Relaxed structures from a DFT study of Ti(CH3NCH2)(N(CH3)2) adsorbed on Si/Ti-terminated Ti5Si3(0001)

They can include metastable forms and reference structures, such as a clean host or a free molecule. Learned potentials proposed many of the starting structures, and made any amorphous part.

A slab (C4H11N2Si36Ti55, net moment 3.3 μB), relaxed in rev-vdW-DF2 with the first 48 atoms held:
108
Lattice="12.894 0 0 -6.447 11.1665 0 0 0 25" pbc="T T F"
Si 6.447 0.807 6
Si 2.525 1.458 6
Si 10.369 1.458 6
Ti 0 1.858 6
Ti 4.838 2.793 6
Ti 8.056 2.793 6
Si 0 4.529 6
Si 3.922 5.18 6
Si 8.972 5.18 6
Ti 6.447 5.58 6
Ti -1.609 6.515 6
Ti 1.609 6.515 6
Si 6.447 8.251 6
Si -2.525 8.902 6
Si 2.525 8.902 6
Ti 0 9.303 6
Ti -4.838 10.237 6
Ti 4.838 10.237 6
Ti 4.298 0 7.276
Ti 8.596 0 7.276
Ti -2.149 3.722 7.276
Ti 2.149 3.722 7.276
Ti -4.298 7.444 7.276
Ti 4.298 7.444 7.276
Ti 1.609 0.929 8.552
Ti 11.285 0.929 8.552
Ti 6.447 1.864 8.552
Si 3.922 2.264 8.552
Si 8.972 2.264 8.552
Si 0 2.915 8.552
Ti 4.838 4.651 8.552
Ti 8.056 4.651 8.552
Ti 0 5.586 8.552
Si -2.525 5.987 8.552
Si 2.525 5.987 8.552
Si 6.447 6.637 8.552
Ti -1.609 8.373 8.552
Ti 1.609 8.373 8.552
Ti 6.447 9.308 8.552
Si -3.922 9.709 8.552
Si 3.922 9.709 8.552
Si 0 10.36 8.552
Ti 4.298 0 9.829
Ti 8.596 0 9.829
Ti -2.149 3.722 9.829
Ti 2.149 3.722 9.829
Ti -4.298 7.444 9.829
Ti 4.298 7.444 9.829
Ti -1.55 6.571 10.973
Ti 1.603 6.552 11.041
Si 6.449 0.774 11.101
Si 2.55 1.474 11.099
Si 10.33 1.472 11.092
Ti -0.003 1.845 11.132
Ti 4.855 2.806 11.066
Ti 8.026 2.824 11.082
Si 0.021 4.525 11.069
Si 3.885 5.2 11.117
Ti 6.441 5.555 11.093
Si 6.438 8.238 11.066
Si -2.551 8.935 11.1
Si 2.564 8.926 11.142
Ti 0.008 9.275 11.069
Ti -4.866 10.26 11.086
Ti 4.865 10.267 11.08
Si 9.012 5.217 11.203
Ti -2.071 3.7 12.431
Ti 2.11 3.696 12.537
Ti 4.352 7.453 12.549
Ti 8.518 7.532 12.509
Ti -2.156 11.165 12.546
Ti 8.607 0.001 12.551
Si -2.545 6.029 13.3
Ti 6.458 1.937 13.442
Ti 1.618 0.929 13.483
Ti 11.28 0.932 13.487
Ti 4.895 4.625 13.455
Ti -0.006 5.704 13.476
Ti -1.51 8.339 13.464
Ti 1.55 8.319 13.534
Ti 6.458 9.325 13.465
Si 8.989 2.287 13.617
Si 2.567 5.968 13.58
Si 0.007 10.375 13.642
Si 3.95 2.283 13.668
Si 6.468 6.588 13.737
Si -3.921 9.732 13.71
Si 3.937 9.711 13.676
Si -0.001 2.889 13.784
Ti 8.199 4.695 13.82
Ti -1.948 4.379 15.046
C -0.308 7.178 15.19
N -0.493 5.777 15.547
H -1.223 7.786 15.479
N 9.008 4.704 15.831
H -3.723 6.835 15.837
H 0.527 7.622 15.776
H 8.76 2.658 16.383
H 1.445 5.464 16.404
C 8.92 6.013 16.521
C 0.377 5.286 16.627
H 0.26 4.191 16.731
C 8.593 3.663 16.794
H 7.895 6.185 16.896
H 7.517 3.752 17.035
H -3.289 6.049 17.393
H 0.118 5.764 17.587
H 9.152 3.761 17.747

A slab (C4H11N2Si36Ti55, net moment 3.5 μB), relaxed in rev-vdW-DF2 with the first 48 atoms held:
108
Lattice="12.894 0 0 -6.447 11.1665 0 0 0 25" pbc="T T F"
Si 6.447 0.807 6
Si 2.525 1.458 6
Si 10.369 1.458 6
Ti 0 1.858 6
Ti 4.838 2.793 6
Ti 8.056 2.793 6
Si 0 4.529 6
Si 3.922 5.18 6
Si 8.972 5.18 6
Ti 6.447 5.58 6
Ti -1.609 6.515 6
Ti 1.609 6.515 6
Si 6.447 8.251 6
Si -2.525 8.902 6
Si 2.525 8.902 6
Ti 0 9.303 6
Ti -4.838 10.237 6
Ti 4.838 10.237 6
Ti 4.298 0 7.276
Ti 8.596 0 7.276
Ti -2.149 3.722 7.276
Ti 2.149 3.722 7.276
Ti -4.298 7.444 7.276
Ti 4.298 7.444 7.276
Ti 1.609 0.929 8.552
Ti 11.285 0.929 8.552
Ti 6.447 1.864 8.552
Si 3.922 2.264 8.552
Si 8.972 2.264 8.552
Si 0 2.915 8.552
Ti 4.838 4.651 8.552
Ti 8.056 4.651 8.552
Ti 0 5.586 8.552
Si -2.525 5.987 8.552
Si 2.525 5.987 8.552
Si 6.447 6.637 8.552
Ti -1.609 8.373 8.552
Ti 1.609 8.373 8.552
Ti 6.447 9.308 8.552
Si -3.922 9.709 8.552
Si 3.922 9.709 8.552
Si 0 10.36 8.552
Ti 4.298 0 9.829
Ti 8.596 0 9.829
Ti -2.149 3.722 9.829
Ti 2.149 3.722 9.829
Ti -4.298 7.444 9.829
Ti 4.298 7.444 9.829
Ti 8.022 2.78 11.042
Ti 6.43 5.507 10.97
Si 6.445 0.761 11.141
Si 2.556 1.473 11.1
Si 10.334 1.478 11.115
Ti -0.001 1.839 11.067
Ti 4.868 2.802 11.07
Si -0.002 4.5 11.099
Si 3.882 5.186 11.102
Si 8.987 5.165 11.071
Ti -1.6 6.526 11.133
Ti 1.577 6.529 11.087
Si -2.558 8.93 11.093
Si 2.534 8.917 11.068
Ti -0.011 9.264 11.082
Ti -4.883 10.248 11.083
Ti 4.86 10.253 11.092
Si 6.436 8.197 11.198
Ti -4.247 7.39 12.434
Ti 2.146 3.729 12.546
Ti -2.146 3.76 12.537
Ti 4.189 7.465 12.511
Ti 2.166 11.115 12.548
Ti -2.145 11.156 12.552
Si 6.398 6.628 13.307
Ti 1.553 0.886 13.441
Ti 11.336 0.894 13.453
Ti 6.465 1.94 13.535
Ti 4.912 4.584 13.471
Ti 7.955 4.58 13.47
Ti 0.007 5.58 13.481
Ti -1.612 8.372 13.485
Ti 1.599 8.355 13.463
Si 9.007 2.234 13.587
Si 3.913 2.251 13.645
Si -3.939 9.692 13.61
Si -0.002 2.883 13.671
Si 2.506 5.975 13.71
Si 3.976 9.717 13.727
Si 0.004 10.345 13.679
Si -2.503 6 13.765
Ti 6.481 9.169 13.801
Ti 8.169 6.953 15.048
C 6.528 4.136 15.195
H 5.547 4.632 15.479
N 7.65 5.002 15.535
H 6.563 3.2 15.794
H 4.962 7.477 15.832
N 6.862 8.412 15.788
H 8.92 3.497 16.38
H -3.971 8.448 16.445
C 5.694 7.899 16.533
C 8.53 4.506 16.604
H -4.802 9.976 16.602
H 9.415 5.165 16.693
C -4.99 8.895 16.692
H 5.204 8.714 17.095
H 5.988 7.111 17.255
H 7.999 4.491 17.572
H 7.696 8.631 17.742

A slab (C4H11N2Si36Ti55, net moment 2.1 μB), relaxed in rev-vdW-DF2 with the first 48 atoms held:
108
Lattice="12.894 0 0 -6.447 11.1665 0 0 0 25" pbc="T T F"
Si 6.447 0.807 6
Si 2.525 1.458 6
Si 10.369 1.458 6
Ti 0 1.858 6
Ti 4.838 2.793 6
Ti 8.056 2.793 6
Si 0 4.529 6
Si 3.922 5.18 6
Si 8.972 5.18 6
Ti 6.447 5.58 6
Ti -1.609 6.515 6
Ti 1.609 6.515 6
Si 6.447 8.251 6
Si -2.525 8.902 6
Si 2.525 8.902 6
Ti 0 9.303 6
Ti -4.838 10.237 6
Ti 4.838 10.237 6
Ti 4.298 0 7.276
Ti 8.596 0 7.276
Ti -2.149 3.722 7.276
Ti 2.149 3.722 7.276
Ti -4.298 7.444 7.276
Ti 4.298 7.444 7.276
Ti 1.609 0.929 8.552
Ti 11.285 0.929 8.552
Ti 6.447 1.864 8.552
Si 3.922 2.264 8.552
Si 8.972 2.264 8.552
Si 0 2.915 8.552
Ti 4.838 4.651 8.552
Ti 8.056 4.651 8.552
Ti 0 5.586 8.552
Si -2.525 5.987 8.552
Si 2.525 5.987 8.552
Si 6.447 6.637 8.552
Ti -1.609 8.373 8.552
Ti 1.609 8.373 8.552
Ti 6.447 9.308 8.552
Si -3.922 9.709 8.552
Si 3.922 9.709 8.552
Si 0 10.36 8.552
Ti 4.298 0 9.829
Ti 8.596 0 9.829
Ti -2.149 3.722 9.829
Ti 2.149 3.722 9.829
Ti -4.298 7.444 9.829
Ti 4.298 7.444 9.829
Ti 0.007 9.266 11.022
Si 6.424 0.758 11.118
Si 2.538 1.474 11.071
Ti 0.005 1.828 11.081
Ti 4.854 2.802 11.076
Ti 8.018 2.802 11.083
Si -0.016 4.491 11.119
Si 3.882 5.186 11.092
Si 8.996 5.197 11.101
Ti 6.438 5.543 11.099
Ti -1.584 6.53 11.082
Ti 1.571 6.518 11.064
Si 6.453 8.215 11.072
Si -2.548 8.916 11.136
Si 2.571 8.906 11.123
Ti -4.852 10.243 11.068
Ti 4.886 10.263 11.064
Si 10.361 1.491 11.151
Ti 8.628 0.022 12.382
Ti 4.216 0.039 12.527
Ti 2.115 3.694 12.544
Ti 4.342 7.384 12.511
Ti 10.718 3.729 12.57
Ti 8.573 7.446 12.55
Ti 1.576 0.906 13.439
Ti 6.457 9.349 13.412
Si -0.016 10.504 13.421
Ti 6.403 1.926 13.464
Ti 4.824 4.664 13.473
Ti 8.057 4.672 13.479
Ti 0.001 5.612 13.516
Ti -1.46 8.379 13.525
Ti 1.53 8.381 13.537
Si 3.887 9.648 13.5
Si 2.511 5.992 13.633
Si 3.918 2.301 13.703
Si 8.876 2.278 13.656
Si -0.044 2.88 13.681
Si -2.505 6.033 13.677
Si 6.451 6.607 13.732
Si -3.931 9.705 13.678
Ti 11.141 0.905 13.799
Ti 2.22 10.854 14.991
H 12.386 0.042 15.194
C 0.14 8.212 15.334
N 1.304 9.047 15.548
H -0.821 8.765 15.555
N 10.385 0.671 15.813
H 0.162 7.325 15.988
C 11.664 0.057 16.116
H 5.157 10.162 16.409
H 9.128 2.25 16.465
H 2.598 7.591 16.454
C 2.203 8.608 16.627
C 10.088 1.787 16.737
H 10.86 2.576 16.684
H 3.09 9.276 16.674
H 12.236 0.627 16.865
H 1.694 8.651 17.605
H 10.022 1.424 17.779
